DFT results

| formula | symmetry | system | observed | method | vacuum work function [eV] |
|---|---|---|---|---|---|
| orthorhombic Th-Cu-Tl compound Th2Cu2Tl | No. 65 | (041) surface | - | r2SCAN | 3.2 |
| tetragonal Fe-Zn compound Fe5Zn4 | No. 139 | (411) surface | - | r2SCAN | 4.5 |
| rhombohedral Li-Ti-Rh compound LiTi3Rh4 | No. 166 | (11-20) surface | - | r2SCAN | 4.4 |
| tetragonal Dy-Nb-Ga compound DyNb2Ga4 | No. 139 | (103) surface | - | r2SCAN | 3.8 |
| tetragonal calcium nickel germanide (CaNi2Ge2) | No. 139 | (102) surface, nonmagnetic calculation | - | r2SCAN | 3.6 |
| orthorhombic niobium indium carbide (Nb5InC2) | No. 71 | (010) surface | - | r2SCAN | 3.5 |
| Ta2V3Mn | R-3m | (11-23) surface, no spin | - | PBEsol | 4.1 |
| monoclinic MoO2 | No. 14 | (11-1) surface | MoO2 (P21/c): work function 5.9 eV (photoemission spectroscopy) | r2SCAN | 4.2 |
| cubic Hf-Al compound HfAl2 | No. 227 | (311) surface | - | r2SCAN | 4.1 |
| L21 SnFeRu2 | - | (110) surface | - | r2SCAN | 4.5 |
| monoclinic Zr8O3N2 | No. 12 | (100) surface | - | r2SCAN | 4.0 |
| tetragonal Hf-Ga compound Hf2Ga | No. 140 | (111) surface | - | r2SCAN | 3.9 |
| orthorhombic lanthanum silver nitride (La2AgN) | No. 63 | (011) surface | - | r2SCAN | 2.8 |
| monoclinic Sc-Ru compound Sc5Ru | No. 12 | (001) surface | - | r2SCAN+rVV10 | 3.2 |
| orthorhombic tantalum boride (Ta5B6) | No. 65 | (101) surface | - | r2SCAN | 4.3 |
| BaAl5 | P6/mmm | (30-31) surface | - | PBEsol | 3.4 |
| A15 SnZr3 | - | (310) surface | - | r2SCAN | 3.7 |
| orthorhombic Ta-Al compound Ta3Al | No. 63 | (001) surface | - | r2SCAN | 4.9 |
| orthorhombic zirconium lead carbide (Zr3PbC) | No. 62 | (001) surface | - | r2SCAN | 3.0 |
| hexagonal W-Ru compound WRu3 | No. 194 | (20-21) surface | - | r2SCAN | 4.8 |
| orthorhombic Ba-Cu-Zn compound BaCuZn2 | No. 63 | (041) surface | - | r2SCAN | 2.9 |
| KPb3Te4 | Cmmm | (241) surface | - | r2SCAN+rVV10 | 4.5 |
| La13Ga2 | P-1 | (131) surface | - | r2SCAN | 3.0 |
| orthorhombic yttrium tungsten carbide (YWC2) | No. 62 | (001) surface | - | r2SCAN | 4.4 |
| Fe2Co2Al | R-3m | (0001) surface | - | r2SCAN | 4.1 |
| Y2Cu2Ag | Cmmm | (041) surface | - | r2SCAN+rVV10 | 3.5 |
| tetragonal lanthanum tin telluride (La2SnTe) | No. 141 | (001) surface | - | r2SCAN+rVV10 | 3.6 |
| orthorhombic La-In-Sn compound La2In3Sn3 | No. 47 | (112) surface | - | r2SCAN | 3.7 |
| DyCu2Ge2 | I4/mmm | (103) surface | - | r2SCAN | 4.2 |
| rhombohedral cobalt nickel silicide (CoNiSi4) | No. 166 | (01-12) surface, nonmagnetic calculation | - | PBEsol | 4.9 |
| Li4PdSn | Cmcm | (021) surface | - | r2SCAN | 2.9 |
| Cu2HfSn | P63/mmc | (10-11) surface | - | r2SCAN | 4.2 |